crystal, space group, system, functional, DOS near E_F (about ±0.2 eV) [states/eV per atom]
Sn2Si2CGe3, Cmm2, [001]–[010] shear strain: +4.5%, vdW-DF-C09, 0.164